Computed values

| Formula | Space group | System | Functional | Lowest zone-center optical phonon frequency (negative if imaginary) [cm⁻¹] | Average ε_∞ | Directionally averaged long-wavelength refractive index |
|---|---|---|---|---|---|---|
| TiGeO4 | No. 119 | (110) biaxial strain, ε = -2.4% | r2SCAN meta-GGA | 187.0 | 4.837 | 2.199 |